Computed values

According to r2SCAN, the (001) surface of TiNb10 (space group C2/m) (12.3 Å film) has an average nearest-neighbor distance ⟨d_NN⟩ of 2.720 Å, an extent of the slab's atomic coordinates along the surface normal of 11.36 Å and a minimum atomic pair distance r_min of 2.608 Å.
According to PBEsol, a (10-10) film of Ta2Nb (about 12 Å thick ({211} on the underlying cubic axes), with Cr for the outermost Ta) has a magnetization M of 0.47 μB per atom.
According to BEEF-vdW, a sheet of ZrTiS4 (space group P2/m) (2 layers) has a harmonic mean of the directional hole effective masses of 0.224 m_e.
According to OFR2, the point defect Br_S (site 1 of 2) in Zr₆B₂CS₃ (space group P1̄) (1/9 substitution) has a density of electronic states g(E) within roughly 0.4 eV on either side of the Fermi level of 0.340 states/eV per atom.